First-principles data

Within PET-MAD-S 1.6 (machine-learned potential), Se [R-3] (remark: doubtful: it includes the strain energy of another functional's geometry) is found to have a ΔE (vs. P3221 phase) of 17.10 meV/atom. SiO2 [P6222] was studied in SevenNet-0 (machine-learned potential), where its ΔE (vs. P3221 phase) equals 3.36 meV/atom. Within WC, rutile GeO2 [P42/mnm] is found to have a ΔE (vs. P3221 phase) of -116.8 meV/atom. Within rSCAN, rock-salt HgTe [Fm-3m] (started as R-3m) (remark: doubtful: it includes the strain energy of another functional's geometry) is found to have a ΔE (vs. P3221 phase) of 102.3 meV/atom.